Simulation summary

am-InGaZnO4, In atom (neighbours O at 2.10, 2.11, 2.12, 2.14, 2.15 and 2.51 Å; nearest metal Zn at 3.09 Å; 3.1 Å from the defect) at interstitial H (charge +1; as a hydroxyl; nearest metals In at 2.5 Å, In at 2.7 Å, Ga at 2.7 Å, Ga at 2.9 Å and In at 3.1 Å) / LAK ΔSCF on r2SCAN geometries (remark: not checked against measurements; a learned potential made the glass; without the cell's charged background, about 0.2 eV higher per unit of positive charge) / core-level In 3d binding-energy shift (relative to its element's mean in the defect-free film): 0.04 eV